| Formula | Space group | Case | Functional | Remark | Result |
|---|---|---|---|---|---|
| orthorhombic LiGaS₂ | - | - | derived from AMSET without the carriers' screening of phonons (r2SCAN's bands fitted to HSE06's, with spin-orbit coupling), and from the phonons' Boltzmann equation (r2SCAN+rVV10) | - | peak p-type ZT at 600 K with the lattice thermal conductivity scaled from 300 K 0.0481 |
| Cd(C₆H₆PO₂)Cl·H₂O | C2/c | - | r2SCAN+rVV10 | - | bulk modulus K 25 GPa |
| Mn₄FeAl₅ | P4/mmm | - | DFT (r2SCAN) | - | bulk modulus K 104 GPa |
| Nb₃Al₂N | P4₁32 | (221) slab | DFT (r2SCAN) | - | surface formation energy 2.25 J m-2 |
| AlTa4Te8 | F-43m | - | DFT (r2SCAN) | the magnetic order is undecided | maximum local magnetic moment 0.11 Bohr magnetons; μ_0M 0.02 T; absolute value of the spin polarization at E_F 43 %; min(E_non-FM) − E_FM 2 meV per magnetic atom |
| RbInW₂O₈ | P3̄m1 | - | DFT (r2SCAN) | - | calculated density 5.10 g/cm^3; energy relative to competing phases 18 meV atom⁻¹; cohesive energy of the solid 5.73 eV/atom |
| AgMgInTe₃ | Cm | - | an independent-particle absorption spectrum (r2SCAN+rVV10, shifted to HSE06's gap) | - | calculated optical absorption edge minus bandgap 0.23 eV; Δn(589 nm) 0.549; real part of the complex refractive index at 589 nm 3.03 |
| Sc₃Cu₃Zn | Cmcm | - | Meep, on r2SCAN | - | extinction ratio of the wire-grid polariser at a wavelength of 365 nm 20.4 dB; transmittance of the wire-grid polariser at a wavelength of 365 nm 64 % |
| Ba(O2)2 | C2/c | - | DFT (r2SCAN) | - | average volume per atom 14.4 Å³ per atom |
| NaInSe₂ | R3̄m | - | HSE06, with r2SCAN's spin-orbit correction | - | calculated photodiode band gap 1.79 eV |
| Ca₄ZrN₄ | P1̄ | - | hybrid DFT (HSE06) | - | calculated E_g (direct) 2.26 eV; bandgap calculated with spin–orbit coupling (SOC) 2.16 eV; calculated density 3.35 g/cm^3; energy relative to competing phases -10 meV atom⁻¹ |
| Ag₂MgGeS₄ | I4̄ | - | an optimally tuned hybrid (PBE-based, with a spin-orbit correction) | - | calculated energy difference ΔE_g between the smallest direct and fundamental band gaps using the optimally tuned (OT) hybrid 0.00 eV |
| Al₂Si₂O₇ | C2/c | - | r2SCAN, Reuss's bound at 300 K | - | B_R (300 K, r2SCAN) 135.6 GPa |
| Ga₂GeO₅ | Pnnm | - | hybrid DFT (HSE06) | - | calculated E_g (direct) 4.51 eV; bandgap calculated with spin–orbit coupling (SOC) 4.51 eV |
| NaTl3Th2Te6 | C2/m | - | r2SCAN+rVV10 | - | net magnetic moment μ 0.00 μB per atom |
| SrNi₂Si | Pmmn | - | r2SCAN+rVV10, from the optical spectrum | - | ħω_p (Drude) 4.07 eV |